Calculated properties

CuPt-ordered Ga0.5Al0.5As (#160)
functional: PBE
lattice parameter a: 4.068 Å
cell length c: 19.92 Å
ρ_calc: 4.303 g/cc
mean nearest-neighbor separation: 2.487 Å
average bond length from Al to its 4 closest atoms: 2.485 Å